orthorhombic AgAuBa2In (Pmmn), 2/2 SL | r2SCAN | enthalpy of formation -0.6 eV atom⁻¹
tetragonal LuScSe4 (P4mm), 3/3 SL | PET-OMat-S (machine-learned potential) | atomic volume 21 Å3/atom
monoclinic C2N2NbVZr2 (P2/m), 2/2 SL | SevenNet-0 (machine-learned potential) | atomic volume 11 Å3/atom
tetragonal GeSe2 (I-42d) | DD-PBE0 | calculated energy gap 2.5 eV [measured: GeSe2 (amorphous): optical gap 2.2 eV (optical absorption)]
orthorhombic Pd5Pt5Ru2 (Pmmm), 1/1 SL | SevenNet-0 (machine-learned potential) | B0 190 GPa
triclinic AgH4Li3S2Se2 (P1), 1/1 SL | HSE06 | average electron effective mass 0.39 m0
tetragonal BPd2 (I4/mcm) | r2SCAN | mass density 10.55 g cm⁻³ | avg. NN distance rNN 2.327 Å | lattice parameter along the a axis 5.386 Å | unit-cell edge length c 4.854 Å | mean nearest-neighbour (NN) distance of palladium for a coordination number of 15 2.727 Å [measured: BPd2 (orthorhombic, Pnnm): density 9.93 g/cm³ (theoretical density from lattice)]
tetragonal Co3MoTi4 (P4/mmm) | PBEsol+DMFT | long-time d-shell moment in the paramagnet (maximum over sites) 0.322 Bohr magnetons | maximum short-time (τ = 0) d-shell moment 1.734 Bohr magnetons | quasiparticle mass enhancement 1.359
orthorhombic Ag3Au3Sn2 (Pmn2_1), 2/2 SL | PET-MAD-S 1.6 (machine-learned potential) | atomic volume 19 Å3/atom
tetragonal BaIn4P4Sr3 (I4mm) | LAK | density of states N(E) averaged over approximately EF ± 0.4 eV 0.228 states/eV per atom
Fe2Pt3Co (P4/mmm) | PET-OMat-S (machine-learned potential) | enthalpy of formation -0.2 eV atom⁻¹
cubic Co2GeLi (Fm-3m) | PBEsol+DMFT | long-time d-shell moment in the paramagnet (maximum over sites) 0.155 Bohr magnetons | maximum short-time (τ = 0) d-shell moment 1.363 Bohr magnetons | quasiparticle mass enhancement 1.474
tetragonal HfSc2Tl (P4/mmm) | PET-OMat-S (machine-learned potential) | elastic stiffness coefficient c44 57.58 GPa | ω_max(Γ) of the simulation cell 195.9 1/cm | νH 0.247 | polycrystalline longitudinal sound velocity 3.760 km/s | shear sound speed (polycrystalline) 2.180 km/s | θD from the mean sound velocity 252.1 K
tetragonal CoNiPd2Pt2 (P4mm), 1/1 SL | EAM (force field) | B0 223 GPa
trigonal AuGeLa2SiZn (P3m1), 2/2 SL | PBEsol | enthalpy of formation -0.8 eV atom⁻¹
Al2SeSCl2 (Pm) | mTASK (remark: doubtful) | average electron effective mass 0.48 m0
tetragonal GeHfTi (P4/mbm), 1/1 SL | r2SCAN | mass density 9.335 g cm⁻³ | avg. NN distance rNN 2.661 Å | lattice parameter along the a axis 6.405 Å | unit-cell edge length c 5.186 Å | mean nearest-neighbour (NN) distance of hafnium for a coordination number of 15 3.124 Å | mean nearest-neighbour (NN) distance of titanium for a coordination number of 15 3.115 Å
rhombohedral Hf2NZn (R-3m) | PET-OMAD-S (machine-learned potential) | elastic stiffness coefficient c44 92.30 GPa | ω_max(Γ) of the simulation cell 528.0 1/cm | νH 0.268 | polycrystalline longitudinal sound velocity 4.601 km/s | shear sound speed (polycrystalline) 2.591 km/s | θD from the mean sound velocity 347.9 K
orthorhombic Co2FeIr4Mn (Pmmm), 1/1 SL | SevenNet-0 (machine-learned potential) | polycrystalline shear modulus in the Voigt-Reuss-Hill approximation 74.31 GPa | Hill-averaged Young's modulus 201.7 GPa | νH 0.357 | polycrystalline longitudinal sound velocity 4.533 km/s | shear sound speed (polycrystalline) 2.139 km/s | θD from the mean sound velocity 306.8 K
half-Heusler PdSbYb | LAK (remark: 4f levels left out) | calculated energy gap 0.0 eV
monoclinic Ge2IrRh (P2_1/c), 2/2 SL | HISS | calculated energy gap 0.0 eV
Sn2ZnCdTe4 (P3m1), 2 + 2 superlattice | HSE06 | calculated energy gap 0.4 eV
Ir2Sn2SeS (P-1), 4 + 4 superlattice | HSE06 | atomic volume 19 Å3/atom
orthorhombic Al2InPSb2 (Imm2) | HSE06 (remark: doubtful) | average electron effective mass 0.21 m0